S at the coincidence interface of Ru(0001) with two sheets of graphene, one solute atom per 0.82 nm², matched at 13:16 surface cells, rotated by 13.9°, graphene strained by -1% and -1% | r²SCAN+rVV10 (remark: not checked against measurements; an idealized interface, with no sites tried inside the graphene) | free-surface segregation energy from a substitutional site in bulk Ru (negative if bound) (solute on the graphene fracture surface): 0.67 eV
Ge at the Ru(0001)/TiN(111) coincidence interface with Ti-terminated TiN, one solute per 1.01 nm² of interface, lattice-matched at 16:13 surface cells with a 13.9° twist, mismatch strain of 0.3% and 0.3% taken up by TiN | DFT-r2SCAN (remark: not checked against measurements; an idealized interface, with no sites tried inside the TiN; the conductor would break within itself first) | ΔE_seg^s, bulk Ru substitutional site → TiN fracture surface (negative if segregation is favored): -1.05 eV
F segregated to the coincidence interface between Ru(0001) and Si-terminated 3C-SiC(111), one solute per 0.76 nm² of interface, lattice-matched at 4:3 surface cells with a 30° twist, mismatch strain of 1.4% and 1.4% taken up by SiC | DFT-r2SCAN (remark: not checked against measurements; an idealized interface, with no sites tried inside the SiC; includes a transfer of charge that parted faces wouldn't have) | ΔE_seg^s, bulk Ru substitutional site → SiC fracture surface (negative if segregation is favored): -7.47 eV
F at the (10-13)[1-210] symmetric tilt grain boundary in hcp Ru, one solute atom per 0.67 nm² | DFT-r2SCAN (remark: not checked against measurements; the host has moments that may be an artifact) | E_seg^FS (substitutional site in bulk Ru → most stable site on either fracture surface, negative = bound): -5.50 eV
interfacial Al in the Ru(0001)/Ti(0001) coincidence cell, interfacial solute density of one atom per 1.01 nm², 16:13 surface cells in coincidence at 13.9°, titanium layer strained by 2.2% and 2.2% | DFT-r2SCAN (remark: not checked against measurements; an idealized interface, with no sites tried inside the Ti; the conductor would break within itself first) | fracture-surface segregation energy of a solute in Ru, from a bulk substitutional site to the Ru fracture surface, negative if bound: -1.08 eV